Q: What does r2SCAN+U give for chlorothionite (K2Cu(SO4)Cl2)?
A: The electrons per atom (filled shells, Cl 3p) is 5.6, the band centre from the valence band top (filled shells, Cl 3p) is -1.47 eV, the electrons per atom (filled shells, O 2p) is 4.9 and the band centre from the valence band top (filled shells, O 2p) is -3.13 eV.

Task: estimate the r2SCAN result for VFe4AlSi2 in #166.
Answer: electron density of states mass 12 m_e, effective density of conduction states at 300 K 1e+21 per cm³, distance to the next conduction band 0.00 eV, hole mass 0.70 m_e, hole density of states mass 1.2 m_e and effective density of valence states at 300 K 3.2e+19 per cm³

Q: What does r2SCAN give for ScMg5In2 in #38?
A: The width of hyperbolic range is 0.00 eV and the mean interband ε2 from 800 to 2500 nm is 54.

Q: What does r2SCAN give for the 121Sb Mössbauer effect in LaRh2SbAs in #129?
A: The isomer shift against InSb (Sb) is 2.04 mm/s, the quadrupole coupling (Sb) is 0.51 mm/s, the field gradient Vzz (Sb) is -1.17 ×10²¹ V/m² and the field gradient's asymmetry (Sb) is 0.00.

Q: What does r2SCAN+rVV10 shifted to the HSE06 gap give for C16H13FO3S in #2?
A: The refractive index at long wavelengths is 1.78, the electronic permittivity is 3.18, the refractive index at 589 nm is 1.83, the birefringence at long wavelengths is 0.252, the birefringence at 589 nm is 0.288 and the Abbe number is 21.

Q: What does r2SCAN+rVV10 give for Y2HfS5 in #63?
A: The mean Bader basin volume (Y) is 14.7 Å³, the mean Bader basin volume (Hf) is 12.8 Å³ and the mean Bader basin volume (S) is 33.0 Å³.

Q: What does r2SCAN give for Ba5H(BO3)3 in C2221?
A: The electrons per atom (filled shells, Ba 5p) is 5.9, the band centre from the valence band top (filled shells, Ba 5p) is -10.83 eV, the electrons per atom (filled shells, H 1s) is 1.7, the band centre from the valence band top (filled shells, H 1s) is -0.26 eV, the electrons per atom (filled shells, B 2p) is 1.1 and the band centre from the valence band top (filled shells, B 2p) is -3.85 eV.

Q: What does r2SCAN give for Ag6AuIn2 in #12?
A: The mean Bader charge (Ag) is -0.08 e, the mean Bader charge (Au) is -0.62 e and the mean Bader charge (In) is 0.54 e.

Q: What does r2SCAN give for HfNiAu in #107?
A: The states at the Fermi level per eV per atom of its element (Hf 5d) is 0.42, the states at the Fermi level per eV per atom of its element (Ni 3d) is 0.25 and the states at the Fermi level per eV per atom of its element (Au 5d) is 0.036.

Task: estimate the r2SCAN result for YPd6Zn5 in #65.
Answer: permittivity at 633 nm (ε1) -6.2 and permittivity at 633 nm (ε2) 15

Task: estimate the r2SCAN result for Mg2Rh4InSn in #123.
Answer: computed band gap 0.00 eV

Task: estimate the r2SCAN result for Y2Nb2GeSi in P4mm.
Answer: elastic constant (C11) 155 GPa, elastic constant (C12) 122 GPa, elastic constant (C13) 55.8 GPa, elastic constant (C33) 186 GPa, elastic constant (C44) 70.3 GPa and elastic constant (C66) 105 GPa

Task: estimate the r2SCAN+rVV10 result for Rb5Te2I2 in #64.
Answer: electrons per atom (filled shells, I 5p) 5.7 and band centre from the valence band top (filled shells, I 5p) -2.89 eV

Q: What does r2SCAN give for FeCo6Pt in C2/m?
A: The mean Bader basin volume (Fe) is 10.8 Å³, the mean Bader basin volume (Co) is 10.8 Å³ and the mean Bader basin volume (Pt) is 17.2 Å³.

Task: estimate the r2SCAN+rVV10 result for USI3 in #74.
Answer: mean Bader charge (U) 2.05 e, mean Bader charge (S) -0.84 e and mean Bader charge (I) -0.40 e

Q: What does r2SCAN give for Au2SbSe in R-3m?
A: The unscreened plasma energy of free electrons is 6.96 eV, the least unscreened plasma energy over polarisations is 6.54 eV, the lowest plasmon is 7.76 eV, the plasmonic quality −ε1/ε2 at 633 nm is 0.61, the sunlight absorbed by an opaque piece is 26 % and the daylight through a 10 nm film is 19 %.

Q: What does r2SCAN+U give for Ba2MgPuO6 in #225?
A: The nearest neighbours (Pu–O) is 2.06 Å, the nearest neighbours (Mg–O) is 2.11 Å and the nearest neighbours (Ba–O) is 2.95 Å.

Q: What does r2SCAN+rVV10 give for RbAuPaSe3 in #63?
A: The energy above hull is 48 meV/atom, the cohesive energy is 4.55 eV/atom, the density is 7.31 g/cm³ and the formation energy with spin-orbit coupling is -1.276 eV/atom.

Q: What does r2SCAN give for V2PtN in #194?
A: The colour CIELAB (L*) is 86, the colour CIELAB (a*) is -4, the colour CIELAB (b*) is 9 and the colour CIELAB (C*) is 10.

Q: What does r2SCAN give for Li2CrUS4 in #10?
A: The site moments (Cr) is 3.38 μB and the site moments (U) is 2.04 μB.

Task: estimate the r2SCAN result for V4InAl in #123.
Answer: states at the Fermi level per eV per atom of its element (V 3d) 1.46, states at the Fermi level per eV per atom of its element (In 5s) 0.047, states at the Fermi level per eV per atom of its element (In 5p) 0.20 and states at the Fermi level per eV per atom of its element (Al 3p) 0.17

Task: estimate the r2SCAN result for LaYCo2Ge2C in #8.
Answer: resistivity times mean free path along worst axis 38.1 ×10⁻¹⁶ Ω m²

Task: estimate the r2SCAN result for Hf2PdSi2 in #127.
Answer: states at Fermi level with spin-orbit coupling 0.35 per eV per atom

Q: What does HSE06 give for V3O5F in #4?
A: The computed least direct gap is 1.29 eV.

Q: What does r2SCAN+rVV10 give for Rb2NaGaAs2 in #72?
A: The formation energy is -0.64 eV/atom.

Task: estimate the r2SCAN+rVV10 result for Rb2PbHfTe4 in P2/m.
Answer: nearest neighbours (Hf–Te) 2.89 Å, nearest neighbours (Pb–Te) 3.20 Å and nearest neighbours (Rb–Te) 3.51 Å

Q: What does r2SCAN give for NaHgAsO4 in #63?
A: The mean electron effective mass is 0.34 m_e.

Task: estimate the r2SCAN result for DyRuGa3 in Pm-3m.
Answer: permittivity at 633 nm (ε1) 2.3 and permittivity at 633 nm (ε2) 24

Task: estimate the r2SCAN result for PdCrO4 in #109.
Answer: mean spins with what they induce (Cr) 2 μB

Task: estimate the r2SCAN result for Hf3AgN in #63.
Answer: states at the Fermi level 0.60 per eV per atom

Task: estimate the r2SCAN result for Mg5Pd6Pt in #71.
Answer: interband ε2 (3 eV) 8.7 and interband ε2 (5 eV) 4.9

Q: What does HSE06 give for C2H6P2S6 in #14?
A: The computed least direct gap is 3.01 eV and the computed band gap with spin-orbit coupling is 2.99 eV.